Computed values

formula, symmetry, system, method, result
Al5PtCo2Rh2, No. 12, -, DFT-r2SCAN, density of states within about 0.2 eV of the Fermi level 0.349 states/eV per atom
Zr4ZnC2Bi, No. 187, -, DFT-PBEsol, density of states within about 0.2 eV of the Fermi level 0.592 states/eV per atom
CuRh2Hf, No. 123, -, DFT-PBEsol, density of states within about 0.2 eV of the Fermi level 0.869 states/eV per atom; mean Fermi velocity 2.915 10⁵ m/s; shear modulus (Hill average) 95.62 GPa; Young's modulus (Hill average) 250.2 GPa; elastic constant C11 310.3 GPa; elastic constant C12 150.3 GPa
MoAs2, No. 36, "biaxial ε_∥ = +2%, (001) plane", sX-LDA, density of states within about 0.2 eV of the Fermi level 0.122 states/eV per atom